Calculated properties

formula, symmetry, case, method, remark, work function Φ [eV]
Pd2AgCu3, -, "slab model of the (101) surface, about 8 Å thick ({310} on the underlying cubic axes), with Li for the outermost Cu", HSE06, -, 3.57
Sc3FeC4, Immm, "(010) slab, 8.6 Å film", r²SCAN, -, 4.00
Sn2HgBi2, P-1, "(001) slab, 17.2 Å film", GGA-PBEsol, -, 4.10
UNI, P4/nmm, "2D sheet, 1 layer", MS1, doubtful, 4.40